Calculated properties

At the ωB97X-D3(BJ) level, gaseous GaCl3(NHMe2) (name: trichloro(dimethylamine)gallium) shows a Ga-Cl distance (center to ligand) of 2.155 Å, a Ga-N distance of 2.045 Å, a smallest Cl-Ga-Cl angle of 115 degrees, a largest Cl-Ga-Cl angle of 116 degrees and a Cl-Ga-N angle of 102 degrees.

According to PBE0-D3(BJ), gaseous GaCl2Br has a Ga-Cl distance (centre to ligand) of 2.106 Å, a Ga-Br distance (centre to ligand) of 2.243 Å, an intrinsic atomic orbital charge on the central Ga of 0.77 e and a Bader charge on the central Ga of 1.55 e.